r²SCAN predicts that SrNiSi3 (I4mm, No. 107) has a theoretical density of 4.50 g cm⁻³, a cohesion energy of 4.54 eV/atom and a D(E_F) of 0.31 per eV per atom.
r2SCAN+rVV10 predicts that Li3LuF6 (C2/m, No. 12) has a min. optical phonon freq. (Γ point) of 115 cm^-1 and a highest Γ-point phonon frequency including LO–TO splitting of 651 cm^-1.
r2SCAN+rVV10 gives KHgSb (P6_3/mmc, No. 194) a formation energy of -0.45 eV/atom.
r2SCAN+D4 gives CdZrN2 (P3m1, No. 156) a theoretical density of 6.98 g cm⁻³ and a ΔE vs. competing phases of 119 meV/atom.